hydroxylated (-111) surface of monoclinic HfO2 with 2.3 terminal and 2.3 bridging OH groups per nm², surface Hf atom (bonded to 6 O, and to O of the adsorbate; 1.8 Å below the adsorbate-free surface's top heavy atom) beside the adsorbed product of the step O-SiH2(NEt2)* + H2O → O-SiH2(OH)* + HNEt2 (earlier: SiH2(NEt2)2 binds at O-H and loses NEt2 as HNEt2), at a coverage of 0.76/nm² by r2SCAN+rVV10 (remark: the product may have lower forms) => minimum bond distance r_min(Hf–O) 2.04 Å, longest Hf-O bond distance 2.26 Å, Hf–O bond length to the adsorbate 2.23 Å